Formula & Symmetry & Functional & Remark & net magnetic moment μ [Bohr magnetons per atom] \\
\hline
Cl$_4$Cs$_3$Tl & Pm$\bar{3}$m, cubic & r2SCAN meta-GGA & - & 0.00 \\
SiSb & P4/nmm & DFT (PBEsol) & - & 0.00 \\
CuGaMgTe$_3$ & C222$_1$, orthorhombic & HSE06 hybrid DFT & - & 0.00 \\
Ni$_3$Sb$_4$Zr$_3$ & I$\bar{4}$3d, cubic & r2SCAN meta-GGA & - & 0.00 \\
Na$_5$P$_3$Si & C2/m, monoclinic & r2SCAN meta-GGA & - & 0.00 \\
MgRhSi & Pnma & r2SCAN meta-GGA & - & 0.00 \\
CaNi$_2$Si & P6$_3$/mmc, hexagonal & r2SCAN meta-GGA & - & 0.00 \\
BiBrS & P3m1, trigonal & r²SCAN+D4 & - & 0.00 \\
B$_2$LuO$_6$Sc & P2/c, monoclinic & r2SCAN meta-GGA & - & 0.00 \\
Os2TaGa & Fm-3m & r²SCAN+rVV10 & - & 0.00 \\
ordered Ba$_{0.5}$Sr$_{0.5}$TiO$_3$ & Cm, monoclinic & HSE06 hybrid DFT & - & 0.00 \\
Li2CaHfF8 & I-4 & r2SCAN meta-GGA & - & 0.00 \\
WO3 & R3c & DFT-LDA & - & 0.00 \\
Pb2InS2I & R3m & r2SCAN meta-GGA & - & 0.00 \\
CuLaS$_2$ & P2$_1$/c, monoclinic & r²SCAN+rVV10 & - & 0.00 \\
B$_2$F$_9$P & P3m1, trigonal & r²SCAN+rVV10 & - & 0.00 \\
NaSrMoN3 & Pna21 & r2SCAN meta-GGA & - & 0.00 \\
Hf$_2$PdTa$_5$ & P4/mmm, tetragonal & DFT (PBE) & - & 0.00 \\
CaHf$_2$N$_4$Ti & R$\bar{3}$m, rhombohedral & r2SCAN meta-GGA & - & 0.00 \\
K2MgFeF6 & Immm & r²SCAN+U & the magnetic order is undecided & 0.00 \\
Se$_2$Te & P$\bar{3}$m1, trigonal & r²SCAN+rVV10 & - & 0.00 \\
C$_5$Ni$_2$Y$_4$ & Pmm2, orthorhombic & r2SCAN meta-GGA & - & 0.00 \\
AgNaTe$_6$ & Cmmm, orthorhombic & r²SCAN+rVV10 & - & 0.00 \\
Ba$_2$HfSe$_2$Te$_2$ & I4/mmm, tetragonal & r²SCAN+rVV10 & - & 0.00 \\
KO$_{10}$Sn$_2$Ta$_3$ & P4/mmm, tetragonal & r2SCAN meta-GGA & - & 0.00 \\
HgI$_4$Na$_2$ & I$\bar{4}$2m, tetragonal & r²SCAN+rVV10 & - & 0.00 \\
CsBi2ClF6 & R-3m & r²SCAN+rVV10 & - & 0.00 \\
LiOsP & P4/nmm & r2SCAN meta-GGA & - & 0.00 \\
LuO$_2$Rb & R$\bar{3}$m, rhombohedral & r2SCAN meta-GGA & - & 0.00 \\
ordered Zr$_{0.5}$Ti$_{0.5}$NiH$_3$ & Amm2, orthorhombic & r²SCAN+rVV10 & - & 0.00 \\
BiRhTe & P3m1, trigonal & r²SCAN+rVV10 & - & 0.00 \\
CaTlBi & F-43m & r2SCAN meta-GGA & - & 0.00 \\